Formula, Space group, System, Functional, Remark, Calculated E_g [eV]
Ba2LaTaO6, R-3, at 16 GPa, revPBE+SOC, -, 3.67
Mg3PH3, Pm-3m, -, GW (G0W0 from PBE), -, 3.46
monoclinic Ge1 Hf2 O8 Ti1, "Cm, No. 8", biaxially strained by +1% in the (001) plane, DFT-r2SCAN, -, 3.39
RuMnCl6, -, sheet, AM05, doubtful, 0.23
Hg2Zn2S3Se, P3m1, -, HSE06+D3(BJ), -, 0.79
monoclinic Hf1 O8 W3, "C2/m, No. 12", -, HSE03, -, 0.00
rhombohedral As1 Bi1 Cd1 Sn1, "R3m, No. 160", -, PW91, -, 0.00
AlIn3N4, Cm, -, DFT-r2SCAN, -, 0.75